formula & case & theory & nearest-neighbour K–C distance, charge state +1 [angstrom] & nearest-neighbour K–C distance, charge state 0 [angstrom] \\
\hline
diamond (carbon) & potassium interstitial & DD-RSH-CAM & 1.82 & 1.82 \\